CaZn₂P₂ [P3̄m1, no. 164] (-3% uniaxial strain along [0001], other dimensions held) was studied in LDA (VWN), where its average electron effective mass equals 0.32 m_0.

InGaAl2N4 [P-42m] was studied in rSCAN, where its average electron effective mass equals 0.23 m_0.

Within GGA-PBEsol, AlN (at 6 GPa) is found to have an average electron effective mass of 0.31 m_0.

CaSnN₂ [R3̄m, no. 166] was studied in GLLB-SC, where its average electron effective mass equals 0.34 m_0.

InP (-2.25% uniaxial strain along [001]) was studied in revPBE, where its average electron effective mass equals 0.03 m_0. Measurements on unstrained InP (zincblende, F-43m) find an electron mass of 0.0765 m_e.

Within GGA-PBEsol, α-quartz SiO2 [P3121] is found to have an average electron effective mass of 0.50 m_0. Measurements on SiO2 (amorphous) find an electron mass of 0.5 m_e (film, tunnelling effective mass, thermally grown thin oxide, Fowler-Nordheim tunnelling).

Within GGA-PBEsol, LaYO₃ [P3m1, no. 156] (at 6 GPa) is found to have an average electron effective mass of 0.98 m_0.

Within GGA-PBE, Y₂ScAlN₄ [R3̄m, no. 166] (remark: doubtful: the gap is so narrow that the bands may be inverted) is found to have an average electron effective mass of 0.25 m_0.

Within GGA-PBEsol, InAlPAs [Pmm2, no. 25] is found to have an average electron effective mass of 0.10 m_0.

Within GGA-PBE, zinc-blende SiGe (+0.5% biaxial strain in the (001) plane) is found to have an average electron effective mass of 0.28 m_0.

NaCl-type BaS was studied in PBE+D3, where its average electron effective mass equals 0.40 m_0.

GaP (at 4 GPa) was studied in GGA-PBE, where its average electron effective mass equals 0.31 m_0. In the lab, GaP (F-43m) at ambient pressure shows an electron mass of 0.35 m_e (298 K).